First-principles data

We ran HSE06 hybrid DFT on TlVSbI6 (space group P312) and found that its calculated band-gap energy is 2.43 eV.